Compound, Case, Method, Remark, Result
"aqueous HF + H₃O⁺ etch step on an oxidized Ge nitride surface (cluster Ge(OH)₃-NHGe(OH)₃, Ge-N bond broken)", "3 further explicit waters, etchant at 1 mol/L, its parts already together, associative path", PBE0-D3(BJ)/SMD//B3LYP-D4, this method missed its lab check; the change with temperature is unreliable, lg(k/s⁻¹) per bond from Eyring theory at 80 °C and c(preassociated etchant) = 1 mol/L 8.3
"Si-N bond breaking by H2O (aqueous, Si3N4 cluster model Si(OH)₃-NH₂)", "3 further explicit waters, in pure water, associative path", LC-ωPBE-D3(BJ)/SMD//B3LYP-D4, this method missed its lab check; the change with temperature is unreliable; ωB97M-V's Si-N barriers are far below those from measured etch rates, log10(k_Eyring/s⁻¹) per bond at 80 °C in pure water 3.6; log10(k_Eyring/s⁻¹) per bond at 160 °C in pure water 3.7
aqueous cleavage of the Si-Cl bond of Si(OSiH3)(OH)2-Cl (a cluster model of SiO2 with leftover Cl) by water (helped by HF), "3 further explicit waters, etchant at 1 mol/L, associative path", r2SCAN-D4/SMD//B3LYP-D4, this method missed its lab check; the change with temperature is unreliable, "log10 k (Eyring, per bond, k in s⁻¹, 80 °C, 1 M etchant) 5.1"
the aqueous cleavage of the In-N bond of [In(OH)3-NH2]⁻ (a cluster model of InN in an alkali) by H3PO4, "3 further explicit waters, etchant at 1 mol/L, a path on which the metal first binds the new group", PBE0-D3(BJ)/SMD//B3LYP-D4, "this method missed its lab check; the change with temperature is unreliable; the metal has fewer neighbors than in many solids, so may react far more easily than its film; the metal may hold too few waters; ωB97M-V's barriers on metals are below measured ones", "log10 k (Eyring, per bond, k in s⁻¹, 80 °C, 1 M etchant) 5.7; log10 k (Eyring, per bond, k in s⁻¹, 160 °C, 1 M etchant) 7.1"